[r²SCAN+rVV10] hexagonal As2 Mo1 Te2 (space group P6₃/mmc): density = 6.34 g/cm³, energy above competing phases = 18 meV/atom, cohesive energy = 3.58 eV/atom
[GGA-PBEsol] FeNi4Cu (space group C2/m): phonon-limited resistivity at 300 K along the best direction = 2.59 μΩ cm, mean spin polarisation of a current that phonons alone scatter = 89 %, size of the mean spin polarisation of a current that phonons alone scatter = 89 %, largest spin polarisation along any direction of a current that phonons alone scatter = 93 %
[r²SCAN] orthorhombic C2 N2 O1 (space group Pbcn): volume = 7 Å³ per atom
[r²SCAN+rVV10] trigonal Al2 N4 O1 Si1 W1 (space group P3m1): volume = 10 Å³ per atom